First-principles data

[ωB97M-V/SMD//B3LYP-D4 with no outer waters] aqueous-phase [TeF2(OH)3]−, distorted square pyramid, spin multiplicity 1: net atomic charge of tellurium from intrinsic atomic orbitals = 2.12 e, average net charge per F ligand from IAO population analysis = -0.74 e, mean q_IAO per OH ligand = -0.54 e, charge of the most positive hydrogen atom in the intrinsic atomic orbital basis = 0.402 e
[optB88-vdW//rev-vdW-DF2] reaction Ir(C2H4)2(acac)* + H* → Ir(C2H4)2* + Hacac* on Ir(100), Hacac: acetylacetone (enol), acac: acetylacetonate (remark: this method puts whole depositions too far uphill; a bond is so stretched that an adsorbate may be little more than its pieces): reaction energy with each species adsorbed separately = -0.98 eV
[r2SCAN+rVV10] clean Cu(100), band of the Mo-O stretch of O bonded to two Cu and Mo (one mode per cell) at the reacting site after the step MoO2Cl2 → MoO2Cl* + Cl*, cell area 1.0 nm² (remark: the product may have lower forms): mean bond distance of the stretching bonds = 1.790 angstrom, Cartesian interatomic force constant along the bond = 26.2 eV/Å²
[r²SCAN] F diffusion along the coincidence interface of W(001) with TiN(001), 8:9 lattice match, 45° rotation, strains of -0.2% and -0.2% in TiN (remark: this method missed its lab check; an idealized interface): ΔE_sub of F relative to the most stable F state there = 0.04 eV, energy difference between the substitutional F–vacancy pair on W sites and the most stable state of F there = 0.61 eV, energy of F in the interstitial position above its ground-state configuration there = 0.00 eV
[rev-vdW-DF2] subsurface O interstitial at the Ru(10-15) stepped surface, least strongly bound atom of the O adlayer (14.8 nm⁻², 15 per cell), lowest-energy site at a depth of up to 2.15 Å, other adatoms remaining on the surface: height of the oxygen atom over the uppermost atoms of the pristine surface = -0.89 angstrom, shortest d(O–Ru) = 1.97 angstrom, shortest distance from this oxygen atom to another oxygen atom of the layer = 2.63 angstrom, net Bader charge of O = -0.88 e
[harmonic transition-state theory on optB88-vdW//rev-vdW-DF2] reaction TaH2(NH3)Cp2* → TaH(NH3)Cp2* + H* on N-terminated ε-TaN(10-11) (remark: the same calculation in rev-vdW-DF2 missed its lab check on barriers; an adsorbate's ring lies on the surface, and has nearly left its metal): log10(k1/s⁻¹), forward step, T = 200 °C = 8.1, log10(k1/s⁻¹), forward step, T = 300 °C = 9.0, log10(k1/s⁻¹), forward step, T = 400 °C = 9.6, log10 of the reverse rate constant in s⁻¹ at 300 °C, per site at unit coverages = 5.1
[r2SCAN molecular dynamics] clean Al(100) surface after addition of 3.1 O/nm², recoil ejection of O from the surface, individual trajectory of oxygen recoiling perpendicularly outward from the very top of the slab, initial kinetic energy 10.07 eV, 3 O–Al bonds to the surface, 0 K, 1.27 nm² cell: pull-back force on O at 57.08 fs = 0.58 eV/Å, pull-back force on O at 71.85 fs = 0.41 eV/Å, pull-back force on O at 88.15 fs = 0.22 eV/Å
[r2SCAN+rVV10] bare GaAs(110), C atom (bonded to H, 2 C and Mg; one of 7 alike) of intact adsorbed MgCp2, coverage 0.74 per nm² (remark: partly dissociated, with a bond stretched by over 18%): carbon–hydrogen bond length = 1.08 angstrom, minimum bond distance r_min(C–C) = 1.41 angstrom, longest C–C bond length = 1.42 angstrom, carbon–magnesium bond length = 2.35 angstrom, vertical offset Δz from the highest non-H atom of the pre-adsorption surface = 2.3 angstrom
[r2SCAN+rVV10 with HSE06 band edges] 2H-molybdenum diselenide [P6_3/mmc, no. 194], Te(Se) defect: only stable charge state = 0.00 e
[r²SCAN] cubic aluminum phosphide, Au(i) defect (remark: a lower state may be missing): number of singly occupied orbitals in the +1 charge state = 0.0, number of singly occupied orbitals in the 0 charge state = 1
[HSE06-D3(BJ) on r2SCAN+rVV10 geometries] vertically stacked bilayer of SnSSe over PtSe2 (SnSSe ordered S-Sn-Se from below) at the midway point between AbC AbC and AbC BcA stacking, stacking sequence read from the bottom up, capital letters denote anions, lattice-matched by strain (remark: not checked against measurements; sensitive to the layer spacing, which this method didn't relax): stacking energy relative to AbC AbC = 41.81 meV per unit cell
[r2SCAN+rVV10 with HSE06 band edges] MgZnSe2 [P-4m2, no. 115], Er(Zn) defect, ordered alloy, chemical potentials referenced to the elemental phases (remark: the guest's 4f shell is frozen; not checked against measurements): midgap formation energy = -2.15 eV, preferred defect charge q with the electron chemical potential at mid-gap = 1 e
[r²SCAN] a-In-Zn-O (cation ratio In:Zn = 5:1), O atom (bonded to 4 In; 3.03 Å from the defect) at an O vacancy holding one H (charge +1; as H on metal; the missing O was bonded to 2 In and 1 Zn; nearest metals Zn at 1.9 Å, In at 2.2 Å, In at 2.5 Å, Zn at 3.2 Å and In at 3.2 Å) (remark: such values missed their lab check; a learned potential made the glass; the sign means little, as η is near 1): ¹⁷O quadrupole coupling constant (C_Q) = 2.06 MHz, quadrupolar asymmetry parameter ηQ = 0.92
[HSE06 on r2SCAN+rVV10 geometries] polar orthorhombic HfO2 (space group Pca2_1) with compensating V_O on 3.12% of O sites and La on 12.5% of cation sites, the dopants filling adjacent cation planes normal to the b axis in turn, homogeneous switching, Pca2_1 → Pbcm → Pca2_1 with O crossing the cation planes, stress-free Hf28La4O62 cell (remark: includes an atom's hop to another site): computed band-gap energy (at the transition state) = 4.86 eV
[RPBE] Mo3Al [Pm-3n, no. 223], Cr3Si-type crystal, [010] shear loading on (001), cell otherwise free to relax (remark: not checked against measurements): engineering shear strain γm corresponding to the stress maximum = 31.5 %
[rev-vdW-DF2] Al(CH3)3 on Al-terminated Al3Ta(110) with 3.6 preadsorbed N(CH3)2 per nm², surface cell area 1.4 nm² (remark: this method missed its lab check on clean surfaces; it may split as it lands): chemisorption or physisorption energy (negative if bound) = -0.52 eV